First-principles data

Formula  Symmetry  Theory  Remark  Energy of mixing from Ga2Al4As3Sb3 and Ga2Al4P3Sb3 in the Pm structure [meV/atom]
Ga2Al4AsP2Sb3  Pm  PW91  doubtful: it includes the strain energy of another functional's geometry  2.372